First-principles data

We ran r2SCAN on the (100) surface of La3AuO (space group Pnma) and found that its work function is 2.55 eV. When Ga$_{2}$Fe$_{6}$N (space group P4/mmm) is calculated with r2SCAN, the maximum local magnetic moment is 2.72 μB, the μ_0M_s is 0.62 T, the absolute value of the spin polarization at E$_{F}$ is 11 % and the energy by which FM order is favored over the best competing order is -31 meV per magnetic atom. We ran r2SCAN on the Pd$_{7}$Te$_{3}$(20$\bar{1}$) surface (space group C2/m) (remark: perhaps lowered by a distortion) and found that its surface energy is 0.45 J/m^2. When RbYMnWO6 (space group P21) is calculated with r²SCAN+U+rVV10, the V/N is 13.8 Å³ per atom. We ran r²SCANh on AgBiTe$_{2}$ (silver bismuth ditelluride) (space group R$\bar{3}$m) and found that its net magnetization is 0.00 μB/atom. When Mg4ZnO5 (space group C2/m) is calculated with r2SCAN, the V/N is 9.3 Å³ per atom. When ZrHf$_{2}$N (space group Cmmm) is calculated with r2SCAN, the net magnetization is 0.00 μB/atom. When Sn$_{3}$Ca$_{2}$O$_{8}$ (space group R$\bar{3}$m) is calculated with r²SCAN+rVV10, the shear elastic modulus is 56 GPa and the modulus of elasticity in tension is 145 GPa.